{"formula": "C15H9F5N2O2SSe", "sg": "P-1, no. 2", "xc": "r²SCAN+rVV10", "electron occupation of the 2p subshell per fluorine atom": 5.3, "barycentre of the filled part of the F 2p band referenced to the valence band edge E_v [eV]": -6.40}
{"formula": "Fe2CoPd3", "sg": "Cmmm, no. 65", "xc": "DFT (r2SCAN)", "electron occupation of the 3d subshell per iron atom": 6.5, "centroid of the occupied Fe 3d PDOS (E_F = 0) [eV]": -3.61, "electron occupation of the 3d subshell per cobalt atom": 7.7, "centroid of the occupied Co 3d PDOS (E_F = 0) [eV]": -2.64, "electron occupation of the 4d subshell per palladium atom": 9.3, "centroid of the occupied Pd 4d PDOS (E_F = 0) [eV]": -3.61}
{"formula": "C16H12N6S4Zn", "sg": "P-1, no. 2", "xc": "r²SCAN+rVV10", "electron occupation of the 1s subshell per hydrogen atom": 0.6, "barycentre of the filled part of the H 1s band referenced to the valence band edge E_v [eV]": -6.78, "electron occupation of the 3p subshell per sulfur atom": 4.0, "barycentre of the filled part of the S 3p band referenced to the valence band edge E_v [eV]": -2.96}
{"formula": "Bi5Al3Cl12", "sg": "R-3c, no. 167", "xc": "r²SCAN+rVV10", "electron occupation of the 6s subshell per bismuth atom": 1.9, "barycentre of the filled part of the Bi 6s band referenced to the valence band edge E_v [eV]": -9.45, "electron occupation of the 6p subshell per bismuth atom": 2.6, "barycentre of the filled part of the Bi 6p band referenced to the valence band edge E_v [eV]": -1.35, "electron occupation of the 3p subshell per aluminum atom": 1.5, "electron occupation of the 3p subshell per chlorine atom": 5.5}
{"formula": "LaPd7Cu5", "sg": "Imm2", "xc": "DFT (r2SCAN)", "electron occupation of the 5d subshell per lanthanum atom": 2.1, "centroid of the occupied La 5d PDOS (E_F = 0) [eV]": -3.06, "electron occupation of the 4f subshell per lanthanum atom": 0.2, "centroid of the occupied La 4f PDOS (E_F = 0) [eV]": -2.24, "electron occupation of the 4d subshell per palladium atom": 9.4, "centroid of the occupied Pd 4d PDOS (E_F = 0) [eV]": -2.59}
{"formula": "CaFe2CmO6", "sg": "P-1", "xc": "r²SCAN+U", "electron occupation of the 2p subshell per oxygen atom": 5.1, "barycentre of the filled part of the O 2p band referenced to the valence band edge E_v [eV]": -2.99}
{"formula": "SrLaPtAu", "sg": "Amm2", "xc": "DFT (r2SCAN)", "electron occupation of the 5d subshell per gold atom": 9.7, "centroid of the occupied Au 5d PDOS (E_F = 0) [eV]": -4.98}
{"formula": "Y3P2Se", "sg": "I4/mmm", "xc": "DFT (r2SCAN)", "electron occupation of the 4d subshell per yttrium atom": 2.0, "electron occupation of the 3p subshell per phosphorus atom": 4.0, "centroid of the occupied P 3p PDOS (E_F = 0) [eV]": -3.07, "electron occupation of the 4p subshell per selenium atom": 4.6, "centroid of the occupied Se 4p PDOS (E_F = 0) [eV]": -4.99}
{"formula": "CaSn(PO4)2", "sg": "C2/c, no. 15", "xc": "DFT (r2SCAN)", "electron occupation of the 2p subshell per oxygen atom": 5.1, "barycentre of the filled part of the O 2p band referenced to the valence band edge E_v [eV]": -2.82}
{"formula": "FrCl4", "sg": "P1, no. 1", "xc": "r²SCAN+rVV10", "electron occupation of the 3p subshell per chlorine atom": 5.2, "barycentre of the filled part of the Cl 3p band referenced to the valence band edge E_v [eV]": -1.86}
{"formula": "GdLuHg2", "sg": "P4/mmm, no. 123", "xc": "DFT (r2SCAN)", "electron occupation of the 4f subshell per lutetium atom": 14, "centroid of the occupied Lu 4f PDOS (E_F = 0) [eV]": -5.70, "electron occupation of the 5d subshell per mercury atom": 9.8, "centroid of the occupied Hg 5d PDOS (E_F = 0) [eV]": -7.80}
{"formula": "CaIrInSn", "sg": "Amm2, no. 38", "xc": "DFT (r2SCAN)", "electron occupation of the 5s subshell per tin atom": 1.4, "centroid of the occupied Sn 5s PDOS (E_F = 0) [eV]": -7.68, "electron occupation of the 5p subshell per tin atom": 2.9, "centroid of the occupied Sn 5p PDOS (E_F = 0) [eV]": -3.16}
{"formula": "Zr3Ag2Ga4", "sg": "C2/m, no. 12", "xc": "DFT (r2SCAN)", "electron occupation of the 4d subshell per zirconium atom": 3.1, "centroid of the occupied Zr 4d PDOS (E_F = 0) [eV]": -1.96, "electron occupation of the 4d subshell per silver atom": 9.6, "centroid of the occupied Ag 4d PDOS (E_F = 0) [eV]": -5.57, "electron occupation of the 4s subshell per gallium atom": 1.1, "centroid of the occupied Ga 4s PDOS (E_F = 0) [eV]": -7.07}
{"formula": "Y8Sn3SbTe4", "sg": "R-3m", "xc": "r²SCAN+rVV10", "electron occupation of the 4d subshell per yttrium atom": 2.0, "centroid of the occupied Y 4d PDOS (E_F = 0) [eV]": -2.74, "electron occupation of the 5s subshell per tin atom": 1.4, "centroid of the occupied Sn 5s PDOS (E_F = 0) [eV]": -7.34, "electron occupation of the 5p subshell per tin atom": 3.3, "centroid of the occupied Sn 5p PDOS (E_F = 0) [eV]": -1.68}
{"formula": "C9H9NO2S", "sg": "P-1, no. 2", "xc": "r²SCAN+rVV10", "electron occupation of the 2p subshell per carbon atom": 2.9, "barycentre of the filled part of the C 2p band referenced to the valence band edge E_v [eV]": -3.99, "electron occupation of the 1s subshell per hydrogen atom": 0.7, "barycentre of the filled part of the H 1s band referenced to the valence band edge E_v [eV]": -4.83, "electron occupation of the 2p subshell per oxygen atom": 4.8, "barycentre of the filled part of the O 2p band referenced to the valence band edge E_v [eV]": -2.55}
{"formula": "Ti2Cr4Zn3C3", "sg": "C2/c, no. 15", "xc": "DFT (r2SCAN)", "electron occupation of the 3d subshell per titanium atom": 2.8, "centroid of the occupied Ti 3d PDOS (E_F = 0) [eV]": -2.36, "electron occupation of the 3d subshell per chromium atom": 5.2, "centroid of the occupied Cr 3d PDOS (E_F = 0) [eV]": -2.34, "electron occupation of the 3d subshell per zinc atom": 9.9, "centroid of the occupied Zn 3d PDOS (E_F = 0) [eV]": -7.12}